Calculated properties

clean Ir(111), surface Ir atom (bonded to H and 9 Ir; level with the adsorbate-free surface's top heavy atom; one of 2 alike) beside the adsorbed product of the step AlHMe2 → AlMe2* + H*, adsorption density 0.98 nm⁻² by PBEsol ΔSCF on r2SCAN+rVV10 geometries (remark: its lab check passed, but had no case like this; the product may have lower forms) -> Ir 4f7/2 core-level binding energy (CLBE, Fermi-level reference, aligned to one measured peak) 60.36 eV, Ir 4f7/2 chemical shift referenced to the substrate's own Ir 4f7/2 line -0.45 eV
single ruthenium adatom on the (110) surface of molybdenum with half a monolayer of oxygen ordered (2×1) in threefold hollow sites, including reactions with the surface by RPBE (remark: the same calculation in r2SCAN+rVV10 missed its lab check; may include a change of the surface itself; it reacts with the surface, and a lower structure may well be missing) -> binding energy relative to the free atom (positive = bound) 4.74 eV
lone Fe adatom at a square-microfaceted A step on Au(111) by transition-state theory on RPBE with r2SCAN+rVV10's prefactor (remark: the same calculation in r2SCAN+rVV10 missed its lab check on barriers; the adatom is metastable, as it's lower once it enters or rearranges the surface; the prefactor is assumed, and may be tenfold off; only a scale, as the barrier is under 3 kT) -> k<sub>ex</sub>,down per path (T = 25 °C) 1.8e+12 s⁻¹, k<sub>ex</sub>,down per path (T = 100 °C) 1.9e+12 s⁻¹, k<sub>ex</sub>,down per path (T = 250 °C) 1.9e+12 s⁻¹, k<sub>ex</sub>,down per path (T = 400 °C) 2e+12 s⁻¹
periclase (magnesium oxide), Mg-site B, net charge +1, off-centre B in the optimised geometry by r2SCAN + T-matrix (remark: not checked against measurements; the defect's scattering is probably a little low; a charged defect's resonance can depend on the cell's size) -> lowest resonance frequency of phonon scattering from scattering phase shifts, sharp and broad resonances alike 6.2 THz
the reaction SiHOC(CH3)(CHC(CH3)(O))* → SiOC(CH3)(CHC(CH3)(O))* + H* on Pt(111) by rev-vdW-DF2 (remark: not checked against measurements) -> reaction energy with each species adsorbed separately 0.01 eV
amorphous In-Ga-Zn oxide (In:Ga:Zn = 2:1:1), In atom (bonded to 6 O; 3.91 Å from the defect) at an O vacancy holding one H (charge -1; as H on metal; the missing O was bonded to 1 In, 1 Ga and 1 Zn; nearest metals Ga at 1.5 Å, In at 1.8 Å, Zn at 2.1 Å, In at 3.6 Å and In at 3.6 Å) by r2SCAN (remark: such values missed their lab check, which had only other elements; a learned potential made the glass; it may ionize in a larger cell; metals trap two of the electrons, and in HSE06 such forms are almost never as stable as charge +1) -> ¹¹⁵In quadrupolar coupling constant C_Q -106 MHz, EFG tensor asymmetry 0.61
the aqueous equilibrium [Ga(C10H12N2O8)]⁻ + H2O ⇌ [Ga(C10H12N2O8)(OH)]²⁻ + H⁺, ligand, in any protonation state: ethylenediaminetetraacetate by PBE0-D3(BJ)/SMD//B3LYP-D4 with 12 explicit outer waters (remark: the same calculation in ωB97M-V/SMD missed its lab check; the method's mean absolute error on like measurements is 2.2 log units; a structure keeps a stray imaginary mode) -> pKa (25 °C) 5.1
the gas-phase ligand exchange Co(tmeda)Cl2 + SiH2I2 → Co(tmeda)ClI + SiH2ClI, tmeda: tetramethylethylenediamine by transition-state theory with Eckart tunneling on ωB97M-V//ωB97X-D3(BJ) (remark: not checked against measurements) -> log10 of the high-pressure-limit rate constant (cm³ molecule⁻¹ s⁻¹) at 100 °C -22.9, log10 of the high-pressure-limit rate constant (cm³ molecule⁻¹ s⁻¹) at 200 °C -21.5, log10 of the high-pressure-limit rate constant (cm³ molecule⁻¹ s⁻¹) at 300 °C -20.6, log10 of the high-pressure-limit rate constant (cm³ molecule⁻¹ s⁻¹) at 400 °C -20.0
polar orthorhombic (Pca21) HfO2 with In on 6.25% of the cation sites and compensating vacancies on 1.56% of the O sites, clamped to the polar phase's (111) plane at -2% biaxial strain, in its own lowest orientation, one quasi-random Hf30In2O63 cell by LDA (remark: not checked against measurements) -> shortest edge length of the pseudo-cubic unit cell 4.961 Å, intermediate pseudocubic lattice parameter 4.979 Å, length of the longest pseudocubic cell edge 5.146 Å
Cl/Co(0001) with 4.8 Cl atoms nm⁻² adsorbed on the originally clean surface, reaction 1/2 Cl2(g) → Cl(surface), surface area of 0.63 nm² per cell by rev-vdW-DF2//r2SCAN+rVV10 (remark: r2SCAN+rVV10 missed its lab check) -> average ΔE of reaction over the coverage range from zero to the present coverage -2.35 eV, mean energy change of the reaction on going from 1.6 nm⁻² to this coverage -2.35 eV
amorphous Ga-Zn mixed oxide with a molar Ga-to-Zn ratio of 1:5, Ga atom (neighbours O at 1.84, 1.85 and 1.86 Å; H at 1.62 Å; nearest metal Zn at 3.01 Å; 1.62 Å from the defect) at an O vacancy holding one H (charge +1; as H on metal; the missing O was bonded to 2 Ga and 1 Zn; nearest metals Ga at 1.7 Å, Zn at 2.0 Å, Ga at 2.9 Å, Zn at 3.1 Å and Ga at 3.4 Å) by LAK on r2SCAN geometries (remark: such values missed their lab check; a learned potential made the glass) -> ⁷¹Ga NMR quadrupolar coupling parameter C_Q 7.8 MHz, EFG tensor asymmetry 0.73
amorphous In-Ga oxide (In:Ga = 1:1), O atom (neighbours Ga at 1.90 Å (which has 3 O), In at 2.10 Å (6 O), In at 2.17 Å (6 O); 2.13 Å from the defect) at an O vacancy (charge 0; the missing O was bonded to 1 In and 2 Ga; nearest metals Ga at 1.5 Å, Ga at 1.7 Å, In at 2.3 Å, In at 3.5 Å and In at 3.6 Å) by r2SCAN (remark: such values missed their lab check; a learned potential made the glass) -> ¹⁷O quadrupole coupling C_Q (eQV_zz/h) 4.51 MHz, EFG tensor asymmetry 0.66